Calculated properties

| Crystal | Case | Method | Remark | net Rh loading per cycle at T = 100 °C [atoms/nm²] | net Rh loading per cycle at T = 200 °C [atoms/nm²] | net Rh loading per cycle at T = 300 °C [atoms/nm²] |
|---|---|---|---|---|---|---|
| Rh thermal ALD on Rh(100) with Rh(acac)(cod) as the precursor and O$_3$ followed by H$_2$ as co-reactants | doses: 10 Pa for 2 s then 100 Pa for 10 s then 100 Pa for 10 s, with 5 s purges, acac: acetylacetonate, cod: 1,5-cyclooctadiene | a mean-field microkinetic model on RPBE//rev-vdW-DF2 (worse than guessing on published processes) | this model missed its lab check; the model has no sink for the precursor's carbon, so any that stays limits growth; saturation is unsure, as dense layers rebuild the surface; no growth of Rh; that may be false, as this functional puts deposition too far uphill | 0.00 | 0.022 | 0.022 |